RPBE on rescaled r²SCAN geometries gives (011) cleavage of titanium disilicide (TiSi₂) in #63 (C49 structure, axes a < c < b, a corrugated cut whose sides interlock by 0.40 Å, with Si outermost on both sides) (remark: not checked against measurements) a relaxed work of separation (both faces together, in the 1×1 cell) of 2.88 J/m².